According to r²SCAN+rVV10, C10H18O4Sn2 (P-1) has a hole mass along an axis tilted 28° from [111] of 2.2 m_e, a hole mass along an axis tilted 14° from [01−1] of 3.2 m_e and a hole mass along an axis tilted 16° from [1−1−1] of 40 m_e.